Simulation summary

formula & symmetry & system & method & energy of substitution [eV] \\
\hline
ordered Sn$_{0.375}$Ge$_{0.3125}$Si$_{0.3125}$ & P3m1 & substitutional gallium on the germanium site (site 3 of 5), 1 in 15 & DFT-PBEsol & 0.08 \\